First-principles data

At the harmonic transition-state theory on r2SCAN+rVV10//rev-vdW-DF2 level, the reaction Al(Me-amd)(C2H5)* → Al(Me-amd)* + C2H5* on Al-terminated RuAl(100) (Me-amd: N,N'-dimethylacetamidinate) (remark: the same calculation in rev-vdW-DF2 missed its lab check on barriers) shows a lg(k_fwd/s⁻¹) at 200 °C of 2.2, a lg(k_fwd/s⁻¹) at 300 °C of 4.2, a lg(k_fwd/s⁻¹) at 400 °C of 5.6 and a log10 of the reverse rate coefficient in s⁻¹ per surface site at 300 °C, for unit coverages of the reacting species of 8.1.
According to harmonic transition-state theory on rev-vdW-DF2, MoCl(ads) → Mo(ads) + Cl(ads) on Si-covered Mo(321) (16.2 Si atoms/nm²) (1.11 nm² cell) (remark: this method missed its lab check on clean surfaces' barriers; the surface itself rearranges) has a lg(k_fwd/s⁻¹) at 200 °C of 5.7, a lg(k_fwd/s⁻¹) at 300 °C of 6.8 and a lg(k_fwd/s⁻¹) at 400 °C of 7.6.
According to harmonic transition-state theory on optB88-vdW//rev-vdW-DF2, CH3CCH* → CH3CC* + H* on Ir(111) (remark: the same calculation in rev-vdW-DF2 missed its lab check on barriers) has a lg(k_fwd/s⁻¹) at 200 °C of 1.0, a lg(k_fwd/s⁻¹) at 300 °C of 3.3, a lg(k_fwd/s⁻¹) at 400 °C of 4.9, a log10 of the reverse rate coefficient in s⁻¹ per surface site at 300 °C, for unit coverages of the reacting species of 6.4 and a log10 of the probability of reaction per surface impingement from the gas at 300 °C of 0.0.
According to harmonic transition-state theory on r2SCAN+rVV10//rev-vdW-DF2, the reaction SiBr2CH3* → CH3* + SiBr2* on Si/Ti-terminated C54-TiSi2(131) (axes a < b < c) (remark: the same calculation in rev-vdW-DF2 missed its lab check on barriers; only an estimate, as no saddle converged; a reactant or product has no intact minimum) has a lg(k_fwd/s⁻¹) at 200 °C of -2.7, a lg(k_fwd/s⁻¹) at 300 °C of 0.1 and a lg(k_fwd/s⁻¹) at 400 °C of 2.0.
According to harmonic transition-state theory on rev-vdW-DF2, the reaction CH2OH* → CHOH* + H* on N-terminated ε-TaN(10-11) (remark: this method missed its lab check on barriers) has a lg(k_fwd/s⁻¹) at 200 °C of 5.3, a lg(k_fwd/s⁻¹) at 300 °C of 6.6, a lg(k_fwd/s⁻¹) at 400 °C of 7.6 and a log10 of the reverse rate coefficient in s⁻¹ per surface site at 300 °C, for unit coverages of the reacting species of 1.0.
According to harmonic transition-state theory on optB88-vdW//rev-vdW-DF2, the elementary step Co(CH3N(CH3)CH2CHN(CH3)CH3)Cl2* → CoCl2* + CH3N(CH3)CH2CHN(CH3)CH3* over Al–Co-terminated CoAl(110) (remark: the same calculation in rev-vdW-DF2 missed its lab check on barriers; the barrier may be far too high, as the path may not begin at the reactant's lowest pose) has a lg(k_fwd/s⁻¹) at 200 °C of 3.1, a lg(k_fwd/s⁻¹) at 300 °C of 4.7, a lg(k_fwd/s⁻¹) at 400 °C of 5.8 and a log10 of the reverse rate coefficient in s⁻¹ per surface site at 300 °C, for unit coverages of the reacting species of 3.5.
At the harmonic transition-state theory on rev-vdW-DF2 level, decomposition of adsorbed CC(CF3)O to adsorbed CF3CO and adsorbed atomic carbon on the Rh(211) surface (remark: this method missed its lab check on barriers) shows a lg(k_fwd/s⁻¹) at 200 °C of 1.7, a lg(k_fwd/s⁻¹) at 300 °C of 3.8, a lg(k_fwd/s⁻¹) at 400 °C of 5.2 and a log10 of the reverse rate coefficient in s⁻¹ per surface site at 300 °C, for unit coverages of the reacting species of 2.0.
At the harmonic transition-state theory on optB88-vdW//rev-vdW-DF2 level, the reaction Mo((CH3)3CN)2(N(CH3)2)2(NH)* → Mo((CH3)3CN)2(N(CH3)2)(NH)* + N(CH3)2* on Mo/N-terminated β-Mo2N(001) (remark: the same calculation in rev-vdW-DF2 missed its lab check on barriers) shows a lg(k_fwd/s⁻¹) at 200 °C of 8.2, a lg(k_fwd/s⁻¹) at 300 °C of 8.9 and a lg(k_fwd/s⁻¹) at 400 °C of 9.4.
According to harmonic transition-state theory on optB88-vdW//rev-vdW-DF2, Pt(PF3)2(ads) → Pt(PF3)(ads) + PF3(ads) on PtSi(011) with Si termination, axes b < a < c (remark: the same calculation in rev-vdW-DF2 missed its lab check on barriers) has a lg(k_fwd/s⁻¹) at 200 °C of 4.1, a lg(k_fwd/s⁻¹) at 300 °C of 5.6, a lg(k_fwd/s⁻¹) at 400 °C of 6.7 and a log10 of the reverse rate coefficient in s⁻¹ per surface site at 300 °C, for unit coverages of the reacting species of 11.4.
At the harmonic transition-state theory on rev-vdW-DF2 level, CH3NC(CH3)NCH2(ads) → CH3NC(CH3)NCH(ads) + H(ads) on CoSi(100) with mixed Co/Si termination (remark: this method missed its lab check on barriers) shows a lg(k_fwd/s⁻¹) at 200 °C of 5.0, a lg(k_fwd/s⁻¹) at 300 °C of 6.4, a lg(k_fwd/s⁻¹) at 400 °C of 7.5, a log10 of the reverse rate coefficient in s⁻¹ per surface site at 300 °C, for unit coverages of the reacting species of 9.5 and a log10 of the probability of reaction per surface impingement from the gas at 300 °C of 0.0.
At the harmonic transition-state theory on r2SCAN+rVV10//rev-vdW-DF2 level, the reaction CHNH* → CH* + NH* on N/Ti-terminated TiN(100) (remark: the same calculation in rev-vdW-DF2 missed its lab check on barriers) shows a lg(k_fwd/s⁻¹) at 200 °C of -5.4, a lg(k_fwd/s⁻¹) at 300 °C of -2.2, a lg(k_fwd/s⁻¹) at 400 °C of 0.1 and a log10 of the reverse rate coefficient in s⁻¹ per surface site at 300 °C, for unit coverages of the reacting species of 6.2.
At the harmonic transition-state theory on RPBE//rev-vdW-DF2 level, the Sc(C2H5)I2* fragmentation step giving ScI2* + C2H5* on an Al3Sc(111) slab with an Al/Sc mixed termination shows a lg(k_fwd/s⁻¹) at 200 °C of 6.6, a lg(k_fwd/s⁻¹) at 300 °C of 7.7, a lg(k_fwd/s⁻¹) at 400 °C of 8.4 and a log10 of the reverse rate coefficient in s⁻¹ per surface site at 300 °C, for unit coverages of the reacting species of 9.7.